Computed values

formula & symmetry & functional & remark & effective mass of electrons [m_e] \\
\hline
GaB$_2$P$_2$Sb & No. 156 & HISS & - & 0.30 \\
Ba$_6$ZrSe$_8$ & No. 225 & GGA-PBEsol & - & 0.56 \\
InY$_2$AlN$_4$ & No. 82 & revTPSS & - & 0.34 \\
CsAgAu2Se2 & C2/m & r²SCAN & doubtful & 0.38 \\
HgZn4Se4Te & Imm2 & r²SCAN & - & 0.09 \\
SrHOI & No. 186 & r²SCAN+D3(BJ) & - & 0.36 \\
CdGeIn$_4$O$_8$ & No. 160 & GGA-PBEsol & doubtful: the gap is so narrow that the bands may be inverted & 0.83 \\
GaY$_4$N$_5$ & No. 44 & mBEEF & - & 0.36 \\
MgZnSn$_2$As$_4$ & No. 82 & HSE06 & - & 0.06 \\
LiVN2 & I-42d & GGA-PBEsol & - & 0.61 \\
Zr$_2$CN$_4$ & No. 164 & SCAN+rVV10 & - & 0.74 \\
Ba$_3$SrC$_8$ & No. 5 & optB88-vdW & - & 0.56 \\
AgPbIrH$_6$ & No. 156 & LDA & doubtful & 0.66 \\
LiSrP & No. 129 & r²SCAN & - & 0.26 \\
LiTaRuSi & No. 216 & GGA-PBEsol & - & 0.34 \\
AgGa2AsSe2 & I-4m2 & HLE17 & - & 0.08 \\